Computed values

* a-SiO2 with 4.1 surface OH sites per nm², etch step (*O)2SiF2 + FNO(g) → (*O)SiF3 + *ONO (FNO breaking the Si-O back bond; once the site has reacted with 1 HF), Si site, starting coordination 2 F (1.57, 1.58 Å) + 2 O (1.60, 1.61 Å), rupture of the 1.61 Å bond, lateral cell area 1.45 nm²: RPBE//r2SCAN+rVV10 (remark: r2SCAN+rVV10 missed its lab check on barriers; a lower path may exist; one patch of a glass that a learned potential made; one site of one small amorphous model; the surface is metastable, as it has a lower form) energy barrier from the adsorbed reactants to the transition state 0.80 eV, transition-state energy relative to the separated reactants 0.66 eV, E_a (reverse) 0.78 eV
* clean strained Ge(001)-(2×1), ε_∥ = −1.5%, reaction AsH3(g) → AsH2* + H* (dissociative adsorption) at the two atoms of one dimer (bare Ge and bare Ge), 2.48 nm² simulation cell: HSE06-D3(BJ)//r2SCAN+rVV10 (remark: not checked against measurements) adsorption energy of the reactant before it reacts (negative values mean binding) -0.99 eV, reaction energy from separated reactants to product -1.83 eV
* gas-phase dissociative electron attachment e⁻ + GaMe(OiPr) → GaMe + OiPr⁻: r2SCAN-D4//ωB97X-D3(BJ) (remark: not checked against measurements) thermodynamic threshold (T = 0 K) 0.77 eV
* reaction CH3CHF2(g) + e⁻ → CHF2CH2⁺(g, rearranged) + H⁻(g) + e⁻, parent molecule: 1,1-difluoroethane: PBE0-D3(BJ)//ωB97X-D3(BJ) (remark: not checked against measurements) thermodynamic threshold (T = 0 K) 11.26 eV
* K + Bi system (two neutral atoms in free space), lowest-energy state found, zero impact parameter, as a function of c.m. collision energy: scalar-relativistic CCSD(T) (remark: not checked against measurements; lacks spin-orbit coupling, which matters here) distance of closest approach at 1 eV 2.468 Å, distance of closest approach at 3 eV 2.203 Å, distance of closest approach at 10 eV 1.836 Å, distance of closest approach at 30 eV 1.521 Å, distance of closest approach at 100 eV 1.187 Å
* gas-phase dissociation ZrCl3(dmp)⁻ → ZrCl3 + dmp⁻, dmp: 3-dimethylaminopropyl: ωB97M-V//ωB97X-D3(BJ) (remark: not checked against measurements) energy of dissociation at 0 K 4.65 eV
* an adlayer of CN on Si-terminated Mo3Si(110), 1.35 nm² cell: rev-vdW-DF2 (remark: not checked against measurements; the surface itself rearranges; at best metastable in rev-vdW-DF2; may be far too high, as forms that rebuild the surface were set aside) average formation energy per adsorbate at a coverage of 13.3 nm⁻², relative to gas-phase CH4, NH3 and H2 2.94 eV
* Cu3Sn (space group P63/mmc, hexagonal), single-crystalline, specularity parameter p = 0, average over crystal orientations: r2SCAN + a Boltzmann size-effect model (remark: not checked against measurements; its bulk resistivity comes from a calculation that missed its lab check) ρ(295 K) of a square wire, w = h = 5 nm 26.5 μΩ·cm, ρ(295 K) of a square wire, w = h = 10 nm 16.8 μΩ·cm, ρ(295 K) of a square wire, w = h = 20 nm 11.8 μΩ·cm, ρ(295 K) of a square wire, w = h = 50 nm 8.89 μΩ·cm
* atomic Br adsorbed on Mo(110) precovered with 14.3 Si per nm², 1.12 nm² cell: r2SCAN+rVV10//rev-vdW-DF2 (remark: the same calculation in rev-vdW-DF2 missed its lab check on clean surfaces) adsorbate binding energy (negative = attractive) -2.95 eV, ΔE_ads relative to the clean surface (positive = weaker adsorption) 1.29 eV
* H-terminated Si(100)-(2×1) (one H per dimer atom), C atom (in C10H10Ni; bonded to H and 2 C, and to Si of the surface; one of 2 alike) of reacted NiCp2 (inserted into a surface Si-Si bond), surface coverage 0.85 nm⁻²: r2SCAN ΔSCF on r2SCAN+rVV10 geometries (remark: not checked against measurements; other products may be lower) C 1s CLS relative to C coordinated to 4 H in an isolated CH4 molecule -1.89 eV, initial-state term of ΔE_B(C 1s) relative to C attached to 4 H in CH4 gas 1.47 eV, final-state effect on the C 1s core-electron binding energy shift from C bonded to 4 H in gaseous CH4 -3.36 eV
* gaseous B2Br4, name: diboron tetrabromide: r2SCAN-D4//ωB97X-D3(BJ) AIE 9.13 eV
* HfBi2 (space group Pnnm), r2SCAN structure, axes c < a < b: r2SCAN + Boltzmann transport with a constant relaxation time (remark: this method missed its lab check on Hall coefficients for a constant mean free path; without dispersion, so weakly bound layers or chains may lie too far apart; the mean Hall coefficient's sign depends on the scattering that is assumed; so anisotropic that a polycrystal's value can lie far from the mean) ordinary R_H at 295 K (H ∥ a, low-field limit, negative if electron-like) 6.88 ×10⁻¹⁰ m³/C, low-field ordinary Hall constant at 295 K for a field applied along the b direction (positive if hole-like) -7.75 ×10⁻¹⁰ m³/C, low-field ordinary Hall coefficient R_H at 295 K for B ∥ c -13.9 ×10⁻¹⁰ m³/C, orientation-averaged normal Hall coefficient at 295 K (low field, negative for n-type conduction) -4.93 ×10⁻¹⁰ m³/C
* gas-phase reaction Si(OEt)4 → Si(OH)(OEt)3 + C2H4: ωB97M-V//PBE0-D3(BJ) (remark: not checked against measurements) single-step enthalpy barrier at 298 K 261.1 kJ/mol, single-step barrier height in Gibbs free energy at 298 K and 1 bar 256 kJ/mol, single-step barrier height in Gibbs free energy at 500 K and 1 bar 252 kJ/mol, single-step barrier height in Gibbs free energy at 700 K and 1 bar 248 kJ/mol
* one fluorine atom incorporated in gamma-phase TiAl at the aluminum lattice site 2.7 Å below the (110) surface terminated by aluminum, Miller indices refer to the four-atom cell, F relaxes away from the lattice site: RPBE on rescaled rev-vdW-DF2 geometries (remark: the same calculation in rev-vdW-DF2 missed its lab check on pure metals) incorporation energy of F in place of Al (F supplied by gaseous HF minus ½ H2, displaced atom going to crystalline Al) 1.94 eV, segregation energy E_seg with respect to the same type of site at a depth of 5.5 Å (negative if this site is favoured) -0.09 eV
* Si(001)-(2×1), otherwise clean, 1 subsurface Ge atom under the site, reaction GeH3* → GeH2* + H* (decomposition of an adsorbed fragment; the group's H moves to a surface Si atom that is two bonds from its site, and its Ge atom bonds to a surface Si atom that is three or more bonds from its site) at the two atoms of one dimer (Si-GeH3 and Si-H), 2.36 nm² simulation cell: r2SCAN+rVV10 (remark: other bonds change too; the saddle covers only part of the step; the saddle may be that of another motion) zero-point vibrational energy correction to the barrier height -0.10 eV
* α-Al2O3, tungsten dopant on an aluminum site (W_Al): r2SCAN with HSE06 band edges (remark: spin-orbit coupling matters here, and is left out; less sure for a partly filled d or f shell; an unsure finite-size correction; the host's gap may be too narrow) trap level E_t − E_v (3+/2+) 2.41 eV, trap depth E_c − E_t (3+/2+) 5.70 eV
* NaCl-type LuS, cell and coordinates from the r²SCAN meta-GGA: HSE06 + Boltzmann transport with a constant mean free path (remark: not checked against measurements) three-axis average of the transverse orbital MR at a field-mean free path product of 100 T nm 0.52 %, three-axis average of the transverse orbital MR at a field-mean free path product of 1000 T nm 9.4 %, orbital Δρ/ρ (B ∥ I, three-axis average, Bℓ = 100 T nm) 0.26 %, orbital Δρ/ρ (B ∥ I, three-axis average, Bℓ = 1000 T nm) 1.9 %
* La2Ni5C3 (space group P4/mbm, tetragonal), cell and coordinates from the r²SCAN meta-GGA: PBEsol + Boltzmann transport with a constant relaxation time (remark: the same calculation in r2SCAN missed its lab check on Hall coefficients for a constant mean free path) ordinary R_H at 295 K (H ∥ a, low-field limit, negative if electron-like) 51.2 ×10⁻¹⁰ m³/C, low-field ordinary Hall coefficient R_H at 295 K for B ∥ c 64.1 ×10⁻¹⁰ m³/C, orientation-averaged normal Hall coefficient at 295 K (low field, negative for n-type conduction) 55.5 ×10⁻¹⁰ m³/C
* clean (100) surface of MgO, ligand transfer O* + SOCl2 → O-SOCl* + Cl*, which hands Cl to a top Mg atom (originally bonded to 5 O), in-plane supercell area: 1.41 nm2: r2SCAN+rVV10 zero-point energy correction to the pre-reaction adsorption energy 0.04 eV
* amorphous In-Ga-Zn oxide (In:Ga:Zn = 3:1:1), H atom (of a hydroxyl; nearest O at 0.967 and 2.45 Å; its O has Ga at 2.15 Å (which has 5 O), In at 2.16 Å (5 O)) at interstitial H (charge +1; as a hydroxyl; nearest metals Ga at 2.6 Å, In at 2.6 Å, In at 2.6 Å, In at 3.0 Å and Zn at 3.2 Å): HSE06 on r2SCAN geometries (remark: such values missed their lab check, which had only other elements; a learned potential made the glass) nuclear quadrupole coupling constant C_Q of ²H 0.302 MHz, EFG asymmetry parameter η 0.03
* amorphous 3:2:1 indium-gallium-zinc oxide, O atom (bonded to 2 In and 1 Zn; 3.55 Å from the defect) at interstitial H (charge -1; as a hydroxyl; nearest metals Ga at 2.4 Å, Zn at 2.6 Å, In at 2.7 Å, Ga at 2.8 Å and In at 2.9 Å): DFT (r2SCAN) (remark: such values missed their lab check; a learned potential made the glass; it may ionize in a larger cell; metals trap two of the electrons, and in HSE06 such forms are almost never as stable as charge +1) C_Q (e²qQ/h) of ¹⁷O 5.62 MHz, EFG asymmetry parameter η 0.54
* dissociative ionization of gaseous TaO(OH) by electron impact to give TaO + OH⁺ + 2 e⁻: B2GP-PLYP-D3(BJ)//ωB97X-D3(BJ) (remark: not checked against measurements) thermodynamic threshold (T = 0 K) 17.88 eV
* gas-phase dissociative electron attachment e⁻ + Hf(NMe2)3(NEtMe) → Hf(NMe2)3 + NEtMe⁻: ωB97M-V//ωB97X-D3(BJ) (remark: not checked against measurements) thermodynamic threshold (T = 0 K) 3.60 eV
* scandium-doped tetragonal ZrO2 (space group P42/nmc) with Sc on 6.25% of its cation sites and compensating vacancies on 1.56% of its O sites, epitaxially strained to the (111) plane of the polar phase at +1% biaxial strain, in its own lowest-energy orientation, single Zr30Sc2O63 SQS: DFT (PBEsol) (remark: the same calculation in r2SCAN+rVV10 missed its lab check) total energy relative to the ferroelectric orthorhombic (Pca2_1) film 11.8 meV per formula unit